First-principles data

Mg_3/m-HfO$_2$($\bar{1}$11) with 2.3 terminal OH/nm² and 2.3 bridging OH/nm², unreacted with the surface by r2SCAN+rVV10 (remark: this method missed its lab check) => energy of the heaped or upright form relative to the flat-lying form 0.89 eV
addition W((CH$_3$)$_3$CN)2(N(CH$_3$)$_2$)2(g) + NH$_3$(g) → W((CH$_3$)$_3$CNH)((CH$_3$)$_3$CN)(N(CH$_3$)$_2$)2(NH$_2$)(g) by ωB97X-D3(BJ) => first reactant's Hirshfeld charge on tungsten 0.65 e, internuclear distance of the reacting H–N bond in the second reactant 1.01 Å, MBO of the reacting H–N bond in reactant 2 1.00
Cl-covered GaN(0001), θ = 0.75 per top Ga atom, recoil ejection of N from the surface, nitrogen at a depth of 2.76 Å from the slab's highest atom, attached through 4 N–Ga bonds, recoiling perpendicularly outward, 0 K, 1.05 nm² cell by r2SCAN molecular dynamics (remark: not checked against measurements; it probably has to squeeze past another atom; from the kinematics of one elastic head-on hit from behind, so not a sputtering threshold) => kinematic minimum of the He ion energy for producing the threshold recoil 17.5 eV, kinematic minimum of the Ne ion energy for producing the threshold recoil 12.5 eV, kinematic minimum of the Ar ion energy for producing the threshold recoil 15.8 eV, kinematic minimum of the Kr ion energy for producing the threshold recoil 24.7 eV, kinematic minimum of the Xe ion energy for producing the threshold recoil 34.8 eV, threshold electron energy for knock-on ejection 72.2 keV
tetragonal strontium titanate (I4/mcm, No. 140), $\mathrm{Ag_{Ti}}$, charge -1, spin 1, about C1 symmetry, nucleus: Ag with 6 O at 2.07 to 2.09 Å, part of the defect and with the most spin by DD-PBE0 on HSE06 geometries (remark: some of the distortion may be the host's own) => Voronoi spin population of the atom 0.849 electrons
non-crystalline In-Zn oxide of metal composition In:Zn = 2:1, metal with a share of the trapped electrons at an O vacancy holding one H (charge -1; with two electrons trapped on metals) by DFT-r2SCAN (remark: such values missed their lab check, which had only other elements; a learned potential made the glass; most sites may ionize in a larger cell; some sites aren't minima in HSE06; some sites include a lasting rearrangement of the glass; most sites are probably less stable than at charge +1) => ¹¹⁵In NMR quadrupolar coupling magnitude abs(C_Q), averaged over 32 In sites 237 MHz, magnitude of the ¹¹⁵In NQCC C_Q, lowest of 32 In-occupied sites 100 MHz, unsigned quadrupolar coupling C_Q of the ¹¹⁵In nucleus, greatest value among 32 sites where the species is In 493 MHz, 1σ spread in the magnitude of C_Q(¹¹⁵In) across 32 In sites 89 MHz, mean absolute ¹¹⁵In NQCC (C_Q) for the 5 sites with 3 O in the first coordination shell 312 MHz, size of the quadrupole coupling C_Q of ¹¹⁵In, mean over the 8 sites where it's bonded to 3 O and 1 H 230 MHz
Ru (ruthenium) (P6$_3$/mmc, No. 194), B-O interstitial pair, supercell of 96 sites, d(B–O) = 1.55 Å, 3 host neighbors in common, CN(B–Ru) = 6, CN(O–Ru) = 4 by DFT-r2SCAN (remark: not checked against measurements; may not be converged with the cell's size) => binding energy E$_b$ (positive values indicate an attractive interaction) -1.228 eV
bare NiAl(110), ordered monolayer of the phosphonic acid C10H6F17O3P (R-PO(OH)2 → RPO3* + H2, R = 1H,1H,2H,2H-perfluorodecyl), 2.47 molecules per nm², 2 per cell by r2SCAN+rVV10 on rev-vdW-DF2 geometries (remark: not checked against measurements) => grafting energy per molecule from the vapour onto the ungrafted surface (favourable when negative) -2.99 eV, work function of the bare surface 4.86 eV
InGaZnO$_4$ (IGZO) (P2/m, No. 10), ($\mathrm{N_{O}}$ + $\mathrm{N_{O}}$) complex, Ga and Zn ordered in rows, charge +1, spin 1/2, on the O site with 2 Ga and 2 Zn at a mean 1.99 Å and the O site with 2 Ga and 2 Zn at a mean 1.99 Å, about C2h symmetry, nucleus: Ga with 5 O at 1.88 to 2.16 Å, 3.55 Å from the atom with the most spin, mean of 4 alike by DD-PBE0 on HSE06 geometries (remark: the sign means little, as η is near 1) => ⁶⁹Ga quadrupole coupling constant -8.60 MHz
Cu(CF2C(O)CHC(CF3)O)(cod) adsorbed on Al/Cu-terminated η2-CuAl(001) (axes b < c < a), cod: 1,5-cyclooctadiene by optB88-vdW//rev-vdW-DF2 (remark: the same calculation in rev-vdW-DF2 missed its lab check) => energy of formation from Cu(s), CH$_4$(g), H$_2$O(g), HF(g) and H$_2$(g) 13.94 eV
non-crystalline Ga-Zn oxide of metal composition Ga:Zn = 1:1, O atom (bonded to 1 Ga and 3 Zn; 3.33 Å from the defect) at an O vacancy (charge 0; the missing O was bonded to 2 Ga and 1 Zn; nearest metals Ga at 1.4 Å, Zn at 1.9 Å, Ga at 2.0 Å, Ga at 3.3 Å and Ga at 3.4 Å) by DFT-r2SCAN (remark: not checked against measurements; a learned potential made the glass; with the core hole its sign may differ) => O 1s BE shift (initial state only) vs. mean O BE of the defect-free film -0.35 eV, ΔE$_B$(O 1s, initial state) with respect to the same site in the defect-free cell -0.36 eV
Si (silicon), ($\mathrm{Si_{i}}$ + $\mathrm{Bi_{Si}}$) complex, μ$_{tot}$(q = +3) = 0 μB, μ$_{tot}$(q = +2) = 1 μB by HISS (remark: one charge is never the lowest (negative U); the pair isn't bound at some charges) => offset ΔQ of the potential energy curve minima for charge states +3 and +2 2.98 amu^½ Å, largest atomic displacement between the +3 and +2 charge states 0.49 Å
Al(N(CH3)2)2(acac) adsorbed on Al-terminated Ni2Al3(10-11), acac: acetylacetonate by r2SCAN+rVV10//rev-vdW-DF2 (remark: the same calculation in rev-vdW-DF2 missed its lab check) => chemisorption or physisorption energy (negative if bound) -3.85 eV, energy of formation from Al(s), CH$_4$(g), H$_2$O(g), NH$_3$(g) and H$_2$(g) 4.04 eV
(111)-oriented CoSi$_2$ with a bare surface ending in the atomic planes Si, Co, Si, surface Co atom (bonded to 7 Si, and to Al of the adsorbate; 0.5 Å below the adsorbate-free surface's top heavy atom) beside reacted AlMeCl2 (split into AlCl2 (on Co) and CH3 (on Si)), adsorbed at an areal density of 0.91/nm² by r2SCAN+rVV10 (remark: other products may be lower) => distance from Co to its nearest bonded Si neighbour 2.25 Å, length of the longest cobalt–silicon bond 2.39 Å, interatomic distance of the Co-Al bond (substrate to adsorbate) 2.36 Å
single Na atom adsorbed on clean MgO(100) by transition-state theory on rev-vdW-DF2 with r2SCAN+rVV10's prefactor (remark: the same calculation in r2SCAN+rVV10 missed its lab check on barriers) => single-path hopping rate in the most favorable direction at 25 °C 5.7e+10 s⁻¹, single-path hopping rate in the most favorable direction at 100 °C 1.4e+11 s⁻¹
gas-phase dissociative electron attachment e⁻ + Nb(SiMe3)F4 → NbF4⁻ + SiMe3 by r2SCAN-D4//ωB97X-D3(BJ) (remark: not checked against measurements) => thermodynamic energy threshold E$_{thr}$ at 0 K 0.68 eV
non-crystalline Ga-Zn oxide of metal composition Ga:Zn = 2:1, O atom (bonded to 2 Ga and 1 Zn; 3.53 Å from the defect) at interstitial H (charge +1; as a hydroxyl; nearest metals Ga at 2.3 Å, Ga at 2.4 Å, Ga at 2.6 Å, Ga at 3.3 Å and Ga at 3.3 Å) by LAK on r2SCAN geometries (remark: such values missed their lab check; a learned potential made the glass) => ¹⁷O quadrupole coupling constant (C_Q) 4.29 MHz
gas-phase reaction HfF$_4$ + HBr → HfBrF$_3$ + HF by transition-state theory with Eckart tunneling on r2SCAN-D4//ωB97X-D3(BJ) (remark: the same calculation in ωB97M-V missed its lab check on rates) => log10 k at 100 °C (high-pressure limit, k in cm³ molecule⁻¹ s⁻¹) -13.3, log10 k at 200 °C (high-pressure limit, k in cm³ molecule⁻¹ s⁻¹) -13.1, log10 k at 300 °C (high-pressure limit, k in cm³ molecule⁻¹ s⁻¹) -13.0, log10 k at 400 °C (high-pressure limit, k in cm³ molecule⁻¹ s⁻¹) -12.9
gaseous CHF2Br, name: bromodifluoromethane by binary-encounter-Bethe (BEB) theory on G0W0 levels//ωB97X-D3(BJ) (remark: not checked against measurements) => electron energy at the ionization cross section maximum 86 eV
alpha-Al2O3 (R-3c), interstitial Rh, charge +2, spin 1/2, about Ci symmetry, nucleus: Al with 6 O at 1.80 to 2.09 Å and 1 Rh at 2.27 Å, 2.27 Å from the atom with the most spin, mean of 2 alike by DD-PBE0 on HSE06 geometries (remark: the isotropic part lacks core polarization) => a$_{iso}$(²⁷Al) -11.7 MHz, axial part b of the aluminum-27 hyperfine interaction (A∥ = A$_{iso}$ + 2b) 0.81 MHz
perovskite-phase BaZrO$_3$ with 2 indium substituted for zirconium and 1 oxygen vacancy for every 8 formula units, lowest-energy configuration found, zero stress, Pmm2, pseudocubic axes a ≤ b ≤ c by DFT-PBEsol (remark: not checked against measurements; the cell is polar, so this may be a frozen ferroelectric's response; includes local shifts around the defects) => polarization P from ionic displacements and formal charges 2.4 μC/cm²
the reaction SiCl3CH3* → CH3* + SiCl3* on Mo/Si-terminated tetragonal MoSi2(110) by rev-vdW-DF2 (remark: DFT didn't follow the whole path) => carbon-silicon distance in the activated complex (bond being broken) 2.51 Å, ν‡ (magnitude of the imaginary frequency, fixed slab) 301 cm-1, net Bader charge of the adsorbate at the transition state -0.86 e, ΔZPE‡ (forward) -0.09 eV
SiHSi on the (100) surface of rhodium by rev-vdW-DF2 (remark: an adsorbate has partly split) => net Bader charge of the adsorbate 1.51 e, adsorbate-induced work function change, one adsorbate per 1.16 nm² -0.11 eV, maximum harmonic vibrational wavenumber of the adsorbate 2089 cm-1
Nb (niobium) (Im$\bar{3}$m, No. 229), iridium diffusing by the vacancy mechanism, substituting for Nb, as a complex with a vacant Nb site by DFT-r2SCAN => Bader charge of Ir in the lowest-energy configuration -2.04 e, Ir magnetic moment in the lowest-energy configuration 0 Bohr magnetons, ΔV$_{rel}$ (ground state) -13.3 Å³, shortest Ir–Nb interatomic distance in the most stable configuration 2.79 Å
bare hexagonal La2O3(0001), surface O atom (bonded to 3 La, and to Mo of the adsorbate; 0.3 Å above the adsorbate-free surface's top heavy atom) beside intact adsorbed MoO2Cl2, coverage 0.83 per nm² by r2SCAN+rVV10 => distance from O to its nearest bonded La neighbour 2.47 Å, length of the longest oxygen–lanthanum bond 2.57 Å, interatomic distance of the O-Mo bond (substrate to adsorbate) 1.90 Å